DFT results

We ran r2SCAN on cleavage fracture on a (100) plane decorated with In_Cu substitutional defects in cubic Cu (Fm-3m) (In coverage 3.92 atoms nm⁻² or 1 per 4 primitive 1×1 cells, no net cell charge, cleavage through a 1.79 Å interlayer gap) (remark: not checked against measurements) and found that its change in rigid work of separation per In atom relative to the pure crystal is -0.89 eV, its ideal cleavage strength (rigid separation) is 20.0 GPa and its relative change in cohesive strength (peak traction) vs. the pure crystal is -15.0 %.